Calculated properties

Within r2SCAN+rVV10, SiH2Cl2 adsorbed on bare Ge(100), with buckled dimers (p(2×2)) (1.28 nm² cell) is found to have a shortest distance from the molecule's Cl to the surface's Ge of 2.67 Å and an elongation of the molecule's most stretched Si-Cl bond on adsorption of 4 %.